Q: What does HSE06-D3(BJ)//r2SCAN+rVV10 give for the reaction O-H* + MoCl5 → O-MoCl4* + HCl at a full inhibitor layer of 2,2,6,6-tetramethyl-3,5-heptanedione (enol) (bound by Hthd + OH* → C11H19O2* + H2O; 1.4 per nm²) on amorphous SiO2 surface with an OH density of 4.1 nm⁻² (1.45 nm² of surface per supercell) (remark: not checked against measurements; one patch of a glass that a learned potential made; the reference layer relaxed to a lower form; the slab has a lower form)?
A: The ETS relative to the separated reactants is 0.38 eV, the transition-state energy relative to the adsorbed state is 1.18 eV, the transition-state destabilization by the inhibitor (positive if raised), inhibited minus uninhibited surface at their respective best sites is 0.88 eV, the reaction energy from the separated reactants to the adsorbed products is 0.31 eV and the overall reaction energy, separated reactants to separated products is 0.32 eV.

Task: estimate the optB88-vdW//rev-vdW-DF2 result for the elementary step CH3CCHC(CH3)O* + * → CH3CCH* + CH3CO* on Si-terminated CoSi2(111) (remark: not checked against measurements).
Answer: reaction energy at infinite separation of the adsorbed species -0.14 eV

Q: What does r2SCAN+rVV10 give for the reaction Si-Si + HF → Si-F + H-Si of one molecule with one Si-Si bond in hydrogenated a-SiC containing 42 atom % H (Si40C44H60 supercell) (at one 2.4 Å bond picked as typical, with the attacked Si bonded to 1 H, 1 C and 2 Si, and the leaving Si to 3 C and 1 Si at angles of 89°, 111° and 119° to the bond, at the transition state) (remark: the glass is a bond-switching model; other bonds change too; the highest of 2 saddles)?
A: The atoms-in-molecules (AIM) charge on the Si undergoing attack is 1.51 e, the partial charge (Bader) on the leaving Si is 2.52 e, the Bader effective charge of the F atom originating from the molecule is -0.75 e and the Bader charge on the transferred H atom is -0.34 e.

Q: What does r2SCAN on r2SCAN+rVV10 geometries give for a Cl atom (bonded to Si; one of 3 alike) of gaseous trichloro(methyl)silane (SiMeCl3) (molecule in isolation)?
A: The ground-state QTAIM charge of Cl is -0.75 e and the final-state Bader charge of Cl, including the core-hole charge is 0.04 e.

Q: What does LAK give for D0a NbPt3 (crystal structure from r2SCAN, cell edges a, c, b in order of increasing length)?
A: The specific Sharvin conductance, (111) plane is 0.494 ×10¹⁵ S/m².

Task: estimate the B3LYP-D4/C-PCM with 12 explicit outer waters result for [Co(C2H4O7P2)(H2O)4]2- in aqueous media (octahedral, quartet, ligand bound by 2 phosphoryl O, protonated at alcohol O; ligand, in any protonation state: 1-hydroxyethane-1,1-diphosphonate).
Answer: mean coordination bond length ⟨Co–O(phosphoryl)⟩ 2.063 Å, ⟨r(Co–OH2)⟩ 2.178 Å, no. of H-bonds donated to outer H₂O 4 and number of solute–outer water hydrogen bonds with the solute as acceptor 14

Task: estimate the RPBE result for Si_ad on Si-terminated IrSi(011) (MnP type) (most stable termination, unreconstructed) (remark: the same calculation in r2SCAN missed its lab check on pure metals' adatoms; the perfect crystal would probably distort at 0 K; the crystal distorts easily, so it may depend on the cell).
Answer: activation energy for migration along [100] 1.29 eV and diffusion barrier Em perpendicular to [100] 0.43 eV

Q: What does r2SCAN give for t-phase Hf0.5Zr0.5O2 (P42/nmc) with 12.5% Ga (cation-site basis) and 3.12% compensating O vacancies (O-site basis) (in-plane lattice fixed to the polar phase's (001) plane at 0% biaxial strain, most stable orientation of this phase, one Hf14Zr14Ga4O62 special quasirandom structure) (remark: not checked against measurements; the tetragonal cell is distorted, and is tetragonal only on average)?
A: The ⟨ε∞⟩ is 4.72.

Task: estimate the scalar-relativistic CCSD(T) result for an isolated neutral Rh–Rh atom pair (CM-frame energies, classical scattering off the repulsive wall of the lowest electronic state found) (remark: not checked against measurements; less sure, as one determinant describes the pair poorly).
Answer: momentum-transport cross section for collisions at 1000 eV 1.81 Å² and momentum-transport cross section for collisions at 3000 eV 0.994 Å²

Q: What does r2SCAN give for a Zn atom (bonded to 5 O; 2.40 Å from the defect) at an O vacancy holding two H (charge +2; as one H on metal and a hydroxyl; the missing O was bonded to 1 In and 2 Ga; nearest metals Ga at 1.9 Å, Ga at 2.1 Å, In at 2.3 Å, Zn at 2.9 Å and Zn at 3.1 Å) in amorphous InGaZnO4 (remark: not checked against measurements; a learned potential made the glass; includes a lasting rearrangement of the glass; without the cell's charged background, about 0.2 eV higher per unit of positive charge; with the core hole its sign may differ)?
A: The initial-state zinc 1s core-electron binding energy minus its mean value in the film without defects is -0.19 eV and the Zn 1s binding energy shift without final-state effects, relative to the same atom in the absence of the defect is -0.03 eV.

Task: estimate the transition-state theory on r2SCAN+rVV10 result for the reaction Si-N + HF → Si-F + H-N of one molecule with one Si-N bond in amorphous SiCN:H dielectric whose H atomic fraction is 21% (represented by Si46N32C26H28) (one site chosen for a low-lying product: 1.79 Å bond, attacked Si with 1 H and 3 N neighbors, leaving N with 3 Si neighbors, angles to the bond 89° and 120°) (remark: not checked against measurements; the glass is a bond-switching model; this glass's gap and easiest reactions may be those of defects; the highest of 2 saddles; no tunnelling or back reaction).
Answer: log₁₀ k (k in s⁻¹, from the reactant complex, 400 °C) 6.6, log₁₀ k_eff (effective rate per bond in s⁻¹, equilibrium with 1 bar gas, 400 °C) 4.6, log₁₀ k (k in s⁻¹, from the reactant complex, 900 °C) 9.2 and log₁₀ k_eff (effective rate per bond in s⁻¹, equilibrium with 1 bar gas, 900 °C) 5.4

Task: estimate the CCSD(T)//ωB97X-D3(BJ) result for the gas-phase dissociative electron attachment e⁻ + SiMe(OH) → Si(OH)⁻ + CH3 (remark: not checked against measurements).
Answer: thermochemical reaction threshold ΔE(0 K) 2.74 eV

Q: What does PBEsol ΔSCF on r2SCAN+rVV10 geometries give for a surface O atom (bonded to H and 2 Al, and to Hf of the adsorbate; donating 2 H bonds to O; 0.2 Å above the adsorbate-free surface's top heavy atom) beside intact adsorbed Hf(OiPr)4 on hydroxylated α-Al2O3(0001) surface with 15.3 bridging OH groups per nm² (adsorption density 0.73 nm⁻²) (remark: its lab check passed, but had no case like this)?
A: The O 1s XPS peak position on a binding-energy scale zeroed at the adsorbate-free surface's vacuum level and calibrated with one measured line is 535.96 eV and the O 1s core-level shift with respect to the substrate line is 1.62 eV.

Task: estimate the r2SCAN-D4/SMD//B3LYP-D4 result for the aqueous cleavage of the Si-O bond of Si(C2H5)(OH)2-OSiH3 (a cluster model of a low-k film or a silane's monolayer) by HF (microsolvated by 3 extra waters, 1 mol/L etchant, associative route) (remark: this method missed its lab check; the change with temperature is unreliable).
Answer: lg(k/s⁻¹) per bond from Eyring theory at 80 °C and c(etchant) = 1 mol/L 2.1

Task: estimate the r2SCAN+rVV10 result for a freestanding (110)-oriented nonpolar Pbcn ZrO2 thin film with a thickness of 2 cation layers (orientation given in the axes of a 5.0 × 5.6 × 5.2 Å cell, both faces clean, constrained to its original symmetry) (remark: not checked against measurements; the Pbcn crystal isn't quite a minimum; keeps its phase only while its symmetry is held; the k-mesh can miss a band edge).
Answer: depth of the bulk conduction band minimum below the mean vacuum level of the two faces 1.59 eV

Q: What does r2SCAN give for Tc incorporated on the Ga sublattice in GaN (gallium(III) nitride) (M_tot = 2 μ_B at q = +2, M_tot = 1 μ_B at q = +1) (remark: such values missed their lab check)?
A: The PL FWHM (0 K, electron capture, initial charge +2) is 0.37 eV and the spectral width of the emission at T = 0 K (h⁺ capture, initial q = +1) is 0.38 eV.

Q: What does PBEsol ΔSCF on r2SCAN geometries give for the Va_O–H_i complex in ordered Hf0.5Zr0.5O2 in Pc, No. 7 (polar orthorhombic phase, Hf and Zr in alternate (001) planes, charge +1, on the O site with 2 Hf at 2.04 to 2.14 Å and 1 Zr at 2.17 Å, atom: Hf with 1 H at 2.10 Å and 6 O at 2.10 to 2.20 Å, 2.1 Å from the defect) (remark: such values missed their lab check, which had only other elements; the H fills the vacancy; the frozen core may make Hf's shifts 10 to 20% too large)?
A: The Hf 4f XPS chemical shift relative to the defect-free host is 0.29 eV.

Q: What does r2SCAN+rVV10 give for isolated molybdenum atom on a free-standing hexagonal BN monolayer with a divacancy (adsorbed state, 70-atom supercell of the sheet)?
A: The E_HOMO vs. vacuum level on the side with the atom is -4.42 eV and the lowest unoccupied level relative to vacuum on the atom side is -2.91 eV.

Task: estimate the rev-vdW-DF2 result for a 5-layer stack of WSe2 in AbA BcB CbC BcB AbA stacking (sites lettered from the bottom, anions in capitals) (remark: not checked against measurements).
Answer: vdW gap d_vdW between layers 1 and 2 from the bottom (atomic plane to atomic plane) 3.185 Å, vdW gap d_vdW between layers 2 and 3 from the bottom (atomic plane to atomic plane) 3.177 Å, vdW gap d_vdW between layers 3 and 4 from the bottom (atomic plane to atomic plane) 3.177 Å and vdW gap d_vdW between layers 4 and 5 from the bottom (atomic plane to atomic plane) 3.185 Å

Task: estimate the HSE06 ΔSCF on r2SCAN geometries result for Va_O in rhombohedral lanthanum aluminate in R-3c, No. 167 (charge 0, atom: O with 2 Al at 1.90 to 1.92 Å and 4 La at 2.55 to 2.80 Å, 2.7 Å from the defect) (remark: such values missed their lab check).
Answer: O 1s XPS chemical shift relative to the defect-free host 0.01 eV

Q: What does r2SCAN+rVV10//rev-vdW-DF2 give for scission of chemisorbed SiFN(CH3)2 into adsorbed N(CH3)2 and adsorbed SiF on CsCl-type RuSi(110) with Ru/Si termination (remark: the same calculation in rev-vdW-DF2 missed its lab check)?
A: The activation energy from the adsorbed reactant is 1.10 eV.

Q: What does r2SCAN+rVV10 give for Ce-doped polar orthorhombic ZrO2 (Pca2₁) with Ce on 12.5% of cation sites ((001) thin film under -2% epitaxial strain, equal biaxial, one Zr28Ce4O64 SQS supercell, single-domain, Cartesian 1 along the longest lattice vector of the polar cell, 3 along +P with fluorite as the zero of polarization) (remark: not checked against measurements)?
A: The elastic tensor component C44 is 85 GPa, the elastic tensor component C55 is 88 GPa and the elastic tensor component C66 is 128 GPa.

Task: estimate the dielectric-dependent r2SCAN hybrid on r2SCAN geometries result for substitutional Sb on the Si site at a perfect 60° dislocation in silicon in Fd-3m, No. 227 (Burgers vector 1/2⟨110⟩, line along ⟨110⟩, glide plane (111), core structure: glide set, with a 5/7 ring and its core atoms paired along the line, one defect per 15.4 Å of line) (remark: the same calculation in r2SCAN missed its lab check).
Answer: segregation energy to the dislocation for charge state +1, sign chosen so that positive means attraction 0.49 eV

Q: What does PBE0-D3(BJ)//ωB97X-D3(BJ) give for the gas-phase dissociative electron attachment e⁻ + MgCl(NHtBu) → MgCl + NHtBu⁻ (remark: not checked against measurements)?
A: The thermochemical reaction threshold ΔE(0 K) is 2.48 eV.